Computed values

tetragonal BiIn3Te4 (I4/mmm, tetragonal), (100)-oriented surface, 15.6 Å thick film; DFT (PBEsol); surface energy 0.29 J/m²
orthorhombic CrMo4W4 (Fmmm, orthorhombic), (001)-oriented surface, 13.2 Å thick film; DFT (PBEsol); surface energy 3.24 J/m²
tetragonal SnSr2Sb2 (P4/mbm, tetragonal), (100)-oriented surface, 8.2 Å thick film; HSEsol+SOC (remark: doubtful: it includes the strain energy of another functional's geometry); surface energy 0.52 J/m²
rhombohedral CuRh4Sc3 (R-3m, rhombohedral), (10-10)-oriented surface, 3.8 Å thick film; rev-vdW-DF2 (remark: doubtful: it includes the strain energy of another functional's geometry); surface energy 2.07 J/m²
rhombohedral Ni2IrLa (R3m, rhombohedral), (11-20)-oriented surface, 4.2 Å thick film; DFT-LDA (remark: doubtful: it includes the strain energy of another functional's geometry); surface energy 1.92 J/m²
SrAgCu (P-6m2), (11-20) surface, 8.9 Å film; PET-OMAD-S (machine-learned potential); surface energy 0.79 J/m²
orthorhombic Ga4InP4Sb (Imm2, orthorhombic), (100)-oriented surface, 7.9 Å thick film; PET-OMat-S+D3(BJ) (machine-learned potential); surface energy 0.79 J/m²
FePd3Cu (Cmcm), (010) surface, 8.9 Å film; r2SCAN+rVV10 (remark: doubtful: it includes the strain energy of another functional's geometry); surface energy 1.85 J/m²
Ti3Rh2Pt2 (C2/m), (001) surface, 6.3 Å film; DFT (PBEsol); surface energy 2.27 J/m²
TiNb (I4/mmm), (110) surface, 11.4 Å film; r2SCAN+SOC; surface energy 2.03 J/m²
monoclinic Al5Ni2Co2Ru (Cm, monoclinic), (11-20)-oriented surface, 8.1 Å thick film; hybrid DFT (HSE06) (remark: doubtful: it includes the strain energy of another functional's geometry); surface energy 2.03 J/m²
trigonal Zr2YN3 (P-3m1, trigonal), (10-10)-oriented surface, 14.2 Å thick film; BEEF-vdW (remark: doubtful: it includes the strain energy of another functional's geometry); surface energy 2.65 J/m²
tetragonal AgYSe2 (P-421m, tetragonal), (100)-oriented surface, 9.9 Å thick film; r2SCAN+rVV10 (remark: doubtful: it includes the strain energy of another functional's geometry); surface energy 0.73 J/m²
hcp Al (P63/mmc), (10-11) surface, 10.9 Å film; EAM (force field); surface energy 0.90 J/m² [lab value: Al (fcc, Fm-3m): mean surface energy = 1.14 J/m²]
Rb3RhH6 (Fm-3m), (110) surface, 12.2 Å film; r2SCAN+rVV10 (remark: doubtful: it includes the strain energy of another functional's geometry); surface energy 0.45 J/m²
tetragonal IrFe5 (P4/mmm, tetragonal), (101)-oriented surface, 10.7 Å thick film; r2SCAN+rVV10 (remark: doubtful: it includes the strain energy of another functional's geometry); surface energy 2.95 J/m²
orthorhombic Ru5Y6Mg (Immm, orthorhombic), (001)-oriented surface, 7.2 Å thick film; DFT (PBEsol); surface energy 1.71 J/m²
tetragonal MoZrN (P4/nmm, tetragonal), (100)-oriented surface, 6.4 Å thick film; PET-OMat-S (machine-learned potential); surface energy 2.56 J/m²
CoNi2Zn (P4/mmm), (110) surface, 3.6 Å film; DFT (r2SCAN); surface energy 2.04 J/m²
tetragonal Ga4CuCo5 (P4/mmm, tetragonal), (101)-oriented surface, 11.1 Å thick film; DFT (PBEsol); surface energy 2.46 J/m²
rhombohedral Sc4S (R-3m, rhombohedral), (10-11)-oriented surface, 5.8 Å thick film; PET-MAD-S 1.6 (machine-learned potential) (remark: doubtful: the cells may differ in a second way, such as a distortion that only some of them made, so their differences needn't come from the stated change); surface energy 0.99 J/m²
monoclinic HgRbSbSe3 (P21/c, monoclinic), (001)-oriented surface, 12.6 Å thick film; DFT (PBEsol); surface energy 0.26 J/m²
CoCu2Al4 (Cm), (010) surface, 5.5 Å film; HISS (remark: doubtful: it includes the strain energy of another functional's geometry); surface energy 1.18 J/m²
rhombohedral Mo2VC2 (R-3m, rhombohedral), (11-20)-oriented surface, 10.3 Å thick film; DFT (r2SCAN); surface energy 3.02 J/m²
TaVSi (Pnma), (001) surface, 7.8 Å film; r2SCAN+SOC (remark: doubtful: it includes the strain energy of another functional's geometry); surface energy 3.01 J/m²
orthorhombic In2Pd5Ge (Pbam, orthorhombic), (100)-oriented surface, 5.6 Å thick film; rev-vdW-DF2 (remark: doubtful: it includes the strain energy of another functional's geometry); surface energy 1.18 J/m²
tetragonal Ni2MnSc3 (P4/mmm, tetragonal), (110)-oriented surface, 6.6 Å thick film; MACE-MPA-0 (machine-learned potential); surface energy 1.22 J/m²
rhombohedral In4Ag2PdBa (R-3m, rhombohedral), (10-10)-oriented surface, 4.0 Å thick film; HSEsol (remark: doubtful: it includes the strain energy of another functional's geometry); surface energy 0.85 J/m²
MgPd5Zn2 (I4/mmm), (100) surface, 6.1 Å film; hybrid DFT (HSE06) (remark: doubtful: it includes the strain energy of another functional's geometry); surface energy 1.38 J/m²
wurtzite CuH, (11-20)-oriented surface, 8.5 Å thick film; DFT-LDA (remark: doubtful: it includes the strain energy of another functional's geometry); surface energy 0.62 J/m²
BaZnO2 (Pna21), (100) surface, 15.8 Å film; DFT-LDA (remark: doubtful: it includes the strain energy of another functional's geometry); surface energy 0.64 J/m²
trigonal Al6Au3Co (P3m1, trigonal), (11-20)-oriented surface, 8.5 Å thick film; DFT (PBEsol); surface energy 1.23 J/m²